| Formula | Space group | System | Theory | Computed smallest direct gap [eV] |
|---|---|---|---|---|
| lead bromide | Pnma, orthorhombic | fixed PbCl2 cell | evGW@r²SCAN | 4.434 |
| Sn3Ge2SiN8 | R3m | +1% uniaxial strain along [1-100], other dimensions held | GLLB-SC | 1.719 |
| Ga6N2P3As | Cm, monoclinic | - | DFT-HSE06 | 0.373 |
| ordered GeSe0.25Te0.75 | Pmc21, orthorhombic | - | HSE03 | 0.703 |
| BiSeO | I4/mmm | - | DFT-PBEsol | 0.499 |
| AlSe | Pnnm | - | TASK | 2.558 |
| scandium indium yttrium nitride Sc2In3YN6 | P3m1, trigonal | - | GW (G₀W₀@r²SCAN) | 2.344 |
| C10H8Br2Cl2N2Pt | P-1, triclinic | external pressure of 4 GPa | SCAN+rVV10 | 1.693 |